DFT results

With r²SCAN+rVV10, we obtain for Cs₅La₆CuSe₁₂ (P321) a density ρ of 4.90 g/cm3, a decomposition energy ΔEd (compound minus competing phases) of 36 meV atom⁻¹ and an E_coh per atom of 4.71 eV per atom.